Computed values

| crystal | case | method | remark | result |
|---|---|---|---|---|
| α-cristobalite SiO2(101) with 4.9 Si-H per nm² | etch step (*O)3SiH + HCl(g) → (*O)3SiCl + H2(g) (HCl replacing H), 1.63 nm² cell | rev-vdW-DF2//r²SCAN+rVV10 | r2SCAN+rVV10 missed its lab check on barriers | activation barrier relative to the adsorbed reactants 1.70 eV; E(TS) − E(separated reactants) 1.45 eV; reverse barrier from the adsorbed products 2.42 eV; overall activation energy (maximum energy rise from any state to any later state, desorption included) 1.70 eV |
| H-covered InP(001)-2×2 | reaction In(CH3)3(g) + H* → In(CH3)2* + CH4(g) (exchange with a surface group; the molecule's C atom bonds to the surface group's H atom, and the rest of the molecule stays on the surface) at a surface P atom, one H on each dimer, 1.39 nm² cell | ωB97M-V//r²SCAN+rVV10 | not checked against measurements | activation barrier relative to the adsorbed state 1.31 eV; apparent activation energy (TS relative to the separated reactants) 0.28 eV; reverse barrier from the adsorbed products 1.48 eV |
| otherwise hydrogen-terminated Si(001) 2x1 surface | reaction SnCl4(g) → SnCl3* + Cl* (dissociative adsorption) at the two atoms of one dimer (bare Si and bare Si), 2.36 nm² cell | r²SCAN+rVV10 | this method missed its lab check on barriers; no saddle was found | E_act, measured from the start of the reaction coordinate 0.00 eV |
| Si0.5Ge0.5(100)(2×1) with two Cl per dimer (one on each atom) | etch step (*Ge)2(*SiCl)GeCl + HCl(g) → (*Ge)(*SiCl)GeCl2 + *GeH (HCl breaking the Ge-Ge back bond), at the Ge that starts bonded to Cl at 2.16, Ge at 2.44, Ge at 2.45 and Si at 2.47 Å, whose 2.45 Å bond breaks, 1.22 nm² cell | HSE06-D3(BJ)//r²SCAN+rVV10 with a ωB97M-V cluster correction | r2SCAN+rVV10 missed its lab check on barriers; a lower path may exist; one random arrangement of the alloy | activation barrier relative to the adsorbed reactants 2.08 eV; E(TS) − E(separated reactants) 1.92 eV; reverse barrier 1.55 eV; overall reaction barrier, taken as the greatest climb from any state to one after it 2.08 eV |
| TiN(100) (clean surface) | reaction HfCl4 → HfCl3* + Cl*, 1.16 nm² cell | rev-vdW-DF2//r²SCAN+rVV10 | r2SCAN+rVV10 missed its lab check on barriers | activation energy from the adsorbed state 1.53 eV; apparent barrier (transition state vs. separated reactants) -1.67 eV |
| bare α-Al2O3 surface with (0001) orientation | reaction MoCl5 → MoCl4* + Cl* (dissociative adsorption), 1.37 nm² cell | rev-vdW-DF2//r²SCAN+rVV10 | r2SCAN+rVV10 missed its lab check on barriers; a lower path may exist; the saddle covers only part of the step | E_act, measured from the start of the reaction coordinate 0.16 eV; apparent activation energy (TS relative to the separated reactants) -2.69 eV |
| clean InN(0001) with N adatoms | reaction 2 N (adatoms) → N2(g) (desorption of a group V dimer) at two adatoms in neighbouring hollows (bare N and bare N), not counting the cost of moving one adatom there from the 2×2 pattern, 1.30 nm² cell | rev-vdW-DF2//r²SCAN+rVV10 | not checked against measurements; a spin crossing wasn't calculated | reaction barrier 1.66 eV; reverse barrier from the adsorbed products 4.68 eV |
| bare Mo(110) | reaction MoO2Br2 → MoOBr2* + O*, 1.12 nm² cell | r²SCAN+rVV10 | this method missed its lab check on barriers; a higher saddle may lie on the way; a structure isn't fully relaxed; an unconfirmed saddle; the adsorbed molecule has a nearly broken bond | activation energy from the adsorbed state 0.09 eV |